DFT results

Within r2SCAN, a Ga atom (bonded to 5 O; 2.88 Å from the defect) at interstitial H (charge -1; as a hydroxyl; nearest metals Zn at 2.5 Å, Zn at 2.6 Å, In at 2.6 Å, In at 2.8 Å and Ga at 2.9 Å) in InGaZnO₄ with an amorphous structure (remark: not checked against measurements; a learned potential made the glass; metals trap two of the electrons, and in HSE06 such forms are almost never as stable as charge +1; includes a lasting rearrangement of the glass; without the cell's charged background, about 0.2 eV higher per unit of positive charge; with the core hole its sign may differ) is found to have an initial-state Ga 1s binding-energy shift (relative to its element's mean in the defect-free film) of 0.13 eV and an initial-state Ga 1s binding-energy shift (relative to the same atom without the defect) of 0.02 eV.